Simulation summary

When Co4CdIn3 (P4/mmm) is calculated with HSE06 hybrid DFT (remark: without LO-TO splitting), the maximum zone-center phonon frequency (no LO-TO splitting) is 219 cm-1.

We ran r2SCAN meta-GGA on PdAu2Zn5 (I4/mmm) (at 8 GPa) and found that its volume is 14.1 Å³ per atom.

When CdSiP2 (P-4m2) is calculated with SevenNet-l3i5 (machine-learned potential), the formation energy per atom is -0.18 eV/atom. When CdSiP2 (I-42d) is measured, the formation enthalpy is -108.8 kJ/mol.

We ran HSE06 hybrid DFT on UCoGa5 (P4/mmm) and found that its net magnetic moment μ is 0.00 μ_B/atom.

We ran revPBE0 on InGa4As5 (Cm) and found that its calculated Eg (direct) is 1.603 eV. Experimentally, Ga0.8In0.2As (alloy, F-43m) has a band gap of 1.13 eV (film, 300 K, direct; epitaxial single crystal on (100) GaAs, n = 1e17-1e18 cm-3, electroreflectance).

When Ag2CuPO4 (P1) is calculated with r2SCAN meta-GGA, the harmonic average of the effective mass of holes over crystal directions is 2.653 mₑ.

When FeIr8 (I4/mmm) (+1% biaxial strain in the (001) plane) is calculated with SevenNet-0 (machine-learned potential), the volume is 14.2 Å³ per atom.

When C12H12N2Te2 (P-1) is calculated with HSE06+D3, the calculated Eg (direct) is 2.267 eV and the harmonic average of the effective mass of holes over crystal directions is 1.401 mₑ.